Calculated properties

formula, symmetry, system, method, remark, result
MnP-type PdSi(0 1 0), -, 13.8 Å film, DFT-PBE, doubtful: it includes the strain energy of another functional's geometry, surface formation energy 1.38 J m-2
HgZn4Se4Te, Imm2, -, AM05, -, hole eff. mass (directional harmonic avg.) 0.152 m₀
Ge3Si3N8, R-3m, "neutral N vacancy (next to 3 Ge and 1 Si), 28-atom cell, from the pure elements", DFT-r2SCAN, -, formation enthalpy 4.24 eV
ZrWC2(11-20), P-6m2, 7.6 Å film, DFT-PBE, doubtful: it includes the strain energy of another functional's geometry, surface formation energy 2.45 J m-2